Computed values

Crystal & Space group & Case & Functional & Result \\
\hline
SrMg2 & P63/mmc & neutral Mg vacancy (site 1 of 2), 36-atom cell, Mg-rich & DFT (LDA) & energy of formation 0.9 eV \\
trigonal Mo2SSe3 & P3m1, no. 156 & neutral point defect V_S, 24-atom supercell, referenced to the pure elements & PBE+D3(BJ) & energy of formation 3.6 eV \\
trigonal Cd8S5Se3 & P3m1, no. 156 & - & DFT (r2SCAN) & theoretical largest Eg near the Fermi energy 1.123 eV; theoretical gap between the highest occupied and lowest unoccupied levels 1.123 eV \\
trigonal In2NP & P3m1, no. 156 & (11-20) surface plane, 5.7 Å thick layer & DFT-PBE & surface energy per unit area 0.6 J/m^2 \\